First-principles data

S on O's site next to interstitial H in alpha-quartz SiO2 (P3221) (net spin 1 μB at charge +2 and 0 μB at charge +1, in a metastable form at charge +1) was studied in DD-r2SCAN (remark: the same atoms are lower as another defect; the pair isn't bound at some charges; such values missed their lab check), where its reorganization energy in charge state +2, from the optimized geometry of charge state +1 equals 1.25 eV, its Huang–Rhys factor S for relaxation in charge state +2 from the geometry of charge state +1 equals 33, its effective mode energy in charge state +2, one-dimensional +2/+1 configuration coordinate equals 30 meV, its reorganization energy in charge state +1, from the optimized geometry of charge state +2 equals 1.29 eV, its Huang–Rhys factor S for relaxation in charge state +1 from the geometry of charge state +2 equals 33 and its effective mode energy in charge state +1, one-dimensional +2/+1 configuration coordinate equals 31 meV.
Within HISS, Al on Si's site next to a vacancy of N in β-Si3N4 (P63/m) (on the N site with 3 Si neighbours at a mean 1.74 Å, net spin 1 μB at charge -1 and 0 μB at charge -2) (remark: the pair isn't bound at some charges; such values missed their lab check) is found to have a reorganization energy in charge state -1, from the optimized geometry of charge state -2 of 0.96 eV, a Huang–Rhys factor S for relaxation in charge state -1 from the geometry of charge state -2 of 17, an effective mode energy in charge state -1, one-dimensional -1/-2 configuration coordinate of 50 meV, a reorganization energy in charge state -2, from the optimized geometry of charge state -1 of 0.98 eV, a Huang–Rhys factor S for relaxation in charge state -2 from the geometry of charge state -1 of 16 and an effective mode energy in charge state -2, one-dimensional -1/-2 configuration coordinate of 55 meV.